Calculated properties

## silicon (Fd-3m), ordered alloy with selenium at a site fraction x = 1/16 on the silicon sublattice, Si15Se (F-43m), uncharged cell, stretched in the [111] direction with all other strains free to relax
GGA-PBEsol results
remark: not checked against measurements; earlier instabilities weren't tested
ideal tensile strength (first peak of the true stress): 15.1 GPa
engineering tensile strain at the peak stress: 17.5 %
change in the ideal tensile strength from the pure host's: -25.5 %

## the Σ3 (111)[1-10] symmetric tilt grain boundary in bcc Mo, pulled along its normal at 0 K with the lateral lattice held, 30-site bicrystal 4.5 Å across at its narrowest with boundaries 14 Å apart, 520 eV cutoff
r²SCAN results
remark: not checked against measurements; usually a few % past an instability
ideal tensile strength (the highest normal stress): 38.0 GPa

## aluminum nitride (P63mc), ordered alloy with carbon at a site fraction x = 1/8 on the aluminum sublattice, wurtzite, charge-neutral Al7CN8 supercell, space group P3m1, uniaxial tension along [0001], other stress components relaxed
RPBE results
remark: not checked against measurements; earlier instabilities weren't tested; the crystal gives way abruptly
ideal tensile strength (first peak of the true stress): 21.1 GPa
engineering tensile strain at the peak stress: 8.1 %

## gallium oxide (C2/m), isostructural with β-Ga2O3, a > c > b, 104° between a and c, [010] tensile strain under uniaxial stress conditions
r²SCAN results
remark: this method missed its lab check; in r2SCAN an instability sets in before the peak
ideal tensile strength (first peak of the true stress): 24.7 GPa
ratio of the ideal strength to the Young's modulus: 0.088

## ruthenium (P63/mmc), uniaxial tension along [2-1-10] superimposed on a constant hydrostatic pressure of 4 GPa, other stress components relaxed, stress and strain relative to the hydrostatic state
r²SCAN results
remark: not checked against measurements
ideal tensile strength (first peak of the true stress): 32.4 GPa
engineering tensile strain at the peak stress: 12.5 %

## indium arsenide (F-43m), tensile loading in the [110] direction, uniaxial stress state
r²SCAN results
remark: this method missed its lab check
ideal tensile strength (first peak of the true stress): 9.32 GPa
ratio of the ideal strength to the Young's modulus: 0.120

## NiAl (Pm-3m), under a constant hydrostatic tension of 2 GPa, in tension along [111], other stresses relaxed, stress and strain counted from the hydrostatic state
r²SCAN results
remark: not checked against measurements; in r2SCAN an instability sets in before the peak
ideal tensile strength (first peak of the true stress): 24.5 GPa
engineering tensile strain at the peak stress: 25 %

## tantalum nitride (P-6m2), isostructural with WC, tensile axis [0001], superposed isotropic tensile stress held at 2 GPa, remaining stresses relaxed, stress and strain with respect to the hydrostatically expanded crystal
r²SCAN results
remark: not checked against measurements; in r2SCAN an instability sets in before the peak
ideal tensile strength (first peak of the true stress): 118.2 GPa
engineering tensile strain at the peak stress: 32.5 %